First-principles data

With DFT-r2SCAN, we obtain for Ge diffusion in bulk Ru (remark: this method missed its lab check) an E(substitutional Ge) − E(most stable Ge state there) of 0.00 eV and a relative energy of the substitutional Ge–vacancy pair on Ru sites, referenced to the most stable Ge state there of 2.39 eV.